Mg₁₀In₆Ga in P-31m, trigonal | r2SCAN | field gradient Vzz (In) -7.80 ×10²¹ V/m² | field gradient's asymmetry (In) 0.95 | quadrupole coupling size (In) 146 MHz | highest NQR line (In) 22.4 MHz | field gradient Vzz (Ga) -3.57 ×10²¹ V/m² | field gradient's asymmetry (Ga) 0.00
Sr₂MgGa₃ in Fmmm, orthorhombic | r2SCAN | field gradient Vzz (Mg) 3.14 ×10²¹ V/m² | field gradient's asymmetry (Mg) 0.05 | quadrupole coupling size (Mg) 15.1 MHz | highest NQR line (Mg) 4.53 MHz
LaAg₄In₂ in I4/mmm, tetragonal | r2SCAN | field gradient Vzz (In) 1.34 ×10²¹ V/m² | field gradient's asymmetry (In) 0.00 | quadrupole coupling size (In) 25.0 MHz | highest NQR line (In) 4.16 MHz
BaO in P6₃/mmc, hexagonal | r2SCAN+rVV10 | field gradient Vzz (Ba) -1.07 ×10²¹ V/m² | field gradient's asymmetry (Ba) 0.00 | quadrupole coupling size (Ba) 6.08 MHz | highest NQR line (Ba) 3.04 MHz | field gradient Vzz (O) -0.36 ×10²¹ V/m² | field gradient's asymmetry (O) 0.00
C26H39Cl2N2O4Sc in C2 | r2SCAN+rVV10 | field gradient Vzz (N) 4.58 ×10²¹ V/m² | field gradient's asymmetry (N) 0.86 | quadrupole coupling size (N) 2.26 MHz | highest NQR line (N) 2.19 MHz | field gradient Vzz (Sc) 2.76 ×10²¹ V/m² | field gradient's asymmetry (Sc) 0.85
FeBrCl₂ in Imma, orthorhombic | r2SCAN+U+rVV10 | field gradient Vzz (Fe) 2.71 ×10²¹ V/m² | field gradient's asymmetry (Fe) 0.11 | field gradient Vzz (Br) 19.2 ×10²¹ V/m² | field gradient's asymmetry (Br) 0.52 | quadrupole coupling size (Br) 144 MHz | highest NQR line (Br) 74.9 MHz
CsCa(CO₃)F in P-62m, hexagonal | r2SCAN | field gradient Vzz (Cs) 5.33 ×10²¹ V/m² | field gradient's asymmetry (Cs) 0.78 | quadrupole coupling size (Cs) 0.442 MHz | highest NQR line (Cs) 0.089 MHz | field gradient Vzz (Ca) -1.21 ×10²¹ V/m² | field gradient's asymmetry (Ca) 0.39
Zr₂TiGa₂ in Immm, orthorhombic | r2SCAN | field gradient Vzz (Zr) -4.47 ×10²¹ V/m² | field gradient's asymmetry (Zr) 0.96 | quadrupole coupling size (Zr) 19.0 MHz | highest NQR line (Zr) 5.07 MHz | field gradient Vzz (Ti) -1.62 ×10²¹ V/m² | field gradient's asymmetry (Ti) 0.61
TaNS in R-3m, rhombohedral | r2SCAN+rVV10 | field gradient Vzz (Ta) -1.75 ×10²¹ V/m² | field gradient's asymmetry (Ta) 0.00 | quadrupole coupling size (Ta) 134 MHz | highest NQR line (Ta) 28.7 MHz | field gradient Vzz (N) -0.73 ×10²¹ V/m² | field gradient's asymmetry (N) 0.00
K4Pu3SbTe8 in R-3m | r2SCAN+rVV10 | field gradient Vzz (Sb) -4.08 ×10²¹ V/m² | field gradient's asymmetry (Sb) 0.00 | quadrupole coupling size (Sb) 53.5 MHz | highest NQR line (Sb) 16.1 MHz
MoMnFe in R-3m, rhombohedral | r2SCAN | field gradient Vzz (Fe) -2.42 ×10²¹ V/m² | field gradient's asymmetry (Fe) 0.40
Ti₂FeNiIr₂Ga₂ in P-4m2, tetragonal | r2SCAN | field gradient Vzz (Ti) -0.65 ×10²¹ V/m² | field gradient's asymmetry (Ti) 0.99 | quadrupole coupling size (Ti) 3.89 MHz | highest NQR line (Ti) 0.746 MHz | field gradient Vzz (Fe) -0.08 ×10²¹ V/m² | field gradient's asymmetry (Fe) 0.00